Simulation summary

Formula	Space group	Theory	Remark	Computed offset of the absorption onset above the band gap [eV]	Optical absorption edge at 10 μm⁻¹ (direct transitions only) [eV]	Absorption coefficient at 589 nm from direct transitions [per μm]	Ideal solar cell efficiency for a 0.5 μm thick absorber with direct absorption only [%]
Tl3Nd2YTe6	C2/m	r²SCAN+rVV10 shifted to the HSE06 gap	4f levels left out	1.28	2.77	0.12	6.1
BaTi8O16	P-1	r²SCAN+U shifted to the HSE06 gap	-	0.04	1.89	16	29.2
Sr2CaP2	Ibam	r²SCAN+rVV10 shifted to the HSE06 gap	-	0.06	2.64	2.1	21.7
C12H14N4O4	P-1	r²SCAN+rVV10 shifted to the HSE06 gap	-	0.04	2.73	0.00	10.5
ordered Mg0.5Hg0.5SiP2	I-4	r²SCAN shifted to the HSE06 gap	-	0.22	2.89	0.00	13.6
Ba5Bi2OSe	P4/mmm	r²SCAN shifted to the HSE06 gap+SOC	-	0.12	1.63	21	13.1
HgVSbCl6	P312	r²SCAN+U+rVV10 shifted to the HSE06 gap	-	0.04	1.69	0.73	25.5
Li2PtI6	R-3	r²SCAN+rVV10 shifted to the HSE06 gap	-	0.33	2.17	3.2	16.8
CaSb2Te4	R-3m	r²SCAN+rVV10 shifted to the HSE06 gap	-	0.21	1.41	38	24.9
BaAg2Te2	P-3m1	r²SCAN+rVV10 shifted to the HSE06 gap	-	0.08	2.60	2.9	24.0
Pr2USe5	Pnma	r²SCAN+rVV10 shifted to the HSE06 gap	4f levels left out	0.05	2.75	4.5	28.2
C16H24N2NiO14S2	P-1	r²SCAN+rVV10 shifted to the HSE06 gap	-	0.28	2.58	0.00	13.4